{"formula": "CrGeO4", "sg": "I4_1md, no. 109", "xc": "r2SCAN+U", "ΔEf [eV/atom]": -1.98}
{"formula": "DyMgIn", "sg": "P-62m", "xc": "r²SCAN", "ΔEf [eV/atom]": -0.51}
{"formula": "ThRuSi3", "sg": "I4mm", "xc": "r²SCAN", "mean atomic volume [Å³ per atom]": 17.7}
{"formula": "Y6As5Te", "sg": "C2/m, no. 12", "xc": "r²SCAN", "shear elastic modulus [GPa]": 55, "tensile modulus [GPa]": 134}
{"formula": "Ti6GaSb", "sg": "Pm-3, no. 200", "xc": "r²SCAN", "calculated band gap [eV]": 0.00}
{"formula": "Mg8ZnN6", "sg": "P63/mcm", "xc": "r²SCAN", "volumetric mass density [g/cm³]": 3.07, "energy relative to the most stable decomposition products [meV/atom]": 51, "energy of cohesion [eV/atom]": 3.71}
{"formula": "Ti3V2Ge3", "sg": "P6_3/mcm, no. 193", "case": "double counting: fixed, kelvin: 600", "xc": "r2SCAN+DMFT at 600 K with a fixed double counting", "magnetic-ion character at the poorer band edge in DMFT, set to 0 if gapless or if a wide band determines the gap [%]": 0.00}
{"formula": "Ag3Cu3P2S8", "sg": "P1, no. 1", "xc": "r²SCAN", "ΔEf [eV/atom]": -0.31}